First-principles data

With r²SCAN, we obtain for Ag2EuSi2 in #139 a formation energy of -0.38 eV/atom.
With HISS, we obtain for As2AuCs4Cu in #12 (uniaxially strained by +1.5% along [100], zero transverse strain) a computed band gap of 1.72 eV.
Calculations on TiNbAl in P63/mmc with HSE yield a computed band gap of 0.00 eV.
With HISS, we obtain for Al3AsSb2 in #186 a mean electron effective mass of 0.16 m_e.